First-principles data

crystal  space group  case  theory  remark  result
Mo2PtC  P-3m1  (10-10) surface, 10.0 Å film  HSE06 hybrid DFT  -  electron work function 4.14 eV
Ru2PtNiAl4  P4mm, #99  (110) facet, 8.5 Å film  DFT (PBEsol)  -  surface energy σ 2.01 J/m2
V4Mo3Co  P4/mmm  Hf substituting for Mo (8-fold site), 1 in 12  DFT (PBEsol)  doubtful  total spin magnetic moment of the cell 3.551 μB
SrAu3Zn2  P6/mmm, #191  Al at the Zn position (AlZn), 1 in 12  r²SCAN+SOC  doubtful: it includes the strain energy of another functional's geometry  substitution energy E_sub -0.33 eV
Pt4AuSn  P21/m, #11  -  r2SCAN meta-GGA  -  atomic volume 16.4 Å3/atom
Ti5Rh3  Im-3m, #229  neutral Rh vacancy defect (VRh), 32-atom cell  HSEsol  -  mean density of states in a window of roughly ±0.4 eV centred on E_F 0.824 states/eV per atom
AgCuAl2S4  I-42m  Co substituting for Al, 1 in 8  r²SCAN+rVV10  -  substitution energy E_sub 2.31 eV
NbMn8Ru3  P3m1, #156  neutral Mn antisite on the Ru site (MnRu) (next to 12 Mn, 1 Nb and 3 Ru), 36-atom cell  r2SCAN meta-GGA  doubtful  mean radial displacement of the defect's first coordination shell (positive outward) -0.003 Å; largest atomic shift in the host crystal 0.065 Å